Calculated properties

[DFT-PBEsol] YbZnGaH (space group P4/nmm): resistivity at 300 K of a square wire 8 nm wide = 22.0 μΩ cm
[DFT-PBEsol] YCu2Si2 (space group I4/mmm): resistivity at 300 K of a square wire 8 nm wide = 25.7 μΩ cm
[DFT-PBEsol] CsCu2S2 (space group I4/mmm): resistivity at 300 K of a square wire 8 nm wide = 51.7 μΩ cm
[DFT-PBEsol] ThB2C (space group Pmma): resistivity at 300 K of a square wire 8 nm wide = 29.0 μΩ cm